compound, case, functional, remark, result
amorphous HfO2 with 6.7 OH per nm², "reaction C11H19O2* + H2O → Hthd + OH* at a full inhibitor layer of 2,2,6,6-tetramethyl-3,5-heptanedione (enol) (bound by Hthd + OH* → C11H19O2* + H2O; 1.7 per nm²), 1.19 nm² cell", optB88-vdW//r2SCAN+rVV10, r2SCAN+rVV10 missed its lab check on layers' densities and losses; crowded by its periodic images; one patch of a glass that a learned potential made, "ETS − EIS, with the adsorbed state as initial state (IS) 1.86 eV; transition-state energy relative to the separated reactants 0.75 eV"
amorphous SiO2 surface with an OH density of 4.1 nm⁻², "tetrakis(dimethylamido)hafnium adsorbed on a full inhibitor layer of (dimethylamino)dimethyl(octyl)silane (bound by SiMe2(nOct)(NMe2) + H* → SiC10H23* + C2H7N; 2.8 per nm²), 1.45 nm² supercell", ωB97M-V//r2SCAN+rVV10, not checked against measurements; one patch of a glass that a learned potential made; the slab has a lower form, molecular ΔE_ads (negative for binding) -1.16 eV
clean (100)-oriented TiN surface, "reaction Y(MeCp)3 → C18H20Y* + H* (by C-H scission, on the surface's metal atoms; Y(MeCp)3 = tris(methylcyclopentadienyl)yttrium) at a full inhibitor layer of aniline (bound by aniline → C6H6N* + ½ H2; 4.5 per nm²), 10 Pa gas pressure, 1.78 nm² cell", transition-state theory on optB88-vdW//r2SCAN+rVV10, "not checked against measurements; a higher saddle may lie on the way; from a constrained structure, not a true saddle; with estimated vibrations", Arrhenius activation energy of the reaction from the adsorbed state at 250 °C 3.16 eV; log10(k/s⁻¹) from the adsorbed state at 250 °C -17.1; log10 of the reactive sticking probability at 250 °C -29.1
bare Ru(0001) slab, "reaction [C2H5O]* + HfCl4 → Cl* + [C2H5O]HfCl3 at a full inhibitor layer of ethanol (bound by EtOH → C2H5O* + ½ H2; 5.7 per nm²), 10 Pa gas pressure, 1.57 nm² cell", transition-state theory on r2SCAN+rVV10, "not checked against measurements; a lower path may exist; from a constrained structure, not a true saddle; the top may be a constrained point on the way into the layer; with estimated vibrations", log10(k/s⁻¹) from the adsorbed state at 250 °C 9.7
bare W(110), "reaction Hf(MeCp)2Me2 → Hf(MeCp)Me2* + MeCp* (Hf(MeCp)2Me2 = dimethylbis(methylcyclopentadienyl)hafnium) at a full inhibitor layer of butanethiol (bound by BuSH → C4H9S* + ½ H2; 6.1 per nm²), 1.48 nm² cell, gas at 10 Pa", transition-state theory on rev-vdW-DF2//r2SCAN+rVV10, "not checked against measurements; a structure isn't fully relaxed; a surface atom is drawn up, over an unknown barrier; from a constrained structure, not a true saddle; its electronic state is in doubt; the final products' energy is unknown; the inhibitors move aside, over an unknown barrier; the top may be a constrained point on the way into the layer; with estimated vibrations", "log10 of net reaction events per site per second at 150 °C, disregarding competing reactions -111.6; log10 of net reaction events per site per second at 250 °C, disregarding competing reactions -90.9; log10 of net reaction events per site per second at 350 °C, disregarding competing reactions -76.8"